Simulation summary

At the PBEsol+SOC level, the (10-10) Br3CsMn surface (P63/mmc, no. 194) (6.5 Å film) (remark: not the ground state; doubtful: it includes the strain energy of another functional's geometry) shows a surface energy of 0.09 J/m².

At the HSEsol level, the (100) NiPd2 surface (I4/mmm, no. 139) (4.1 Å film) (remark: doubtful: it includes the strain energy of another functional's geometry) shows a surface energy of 1.82 J/m².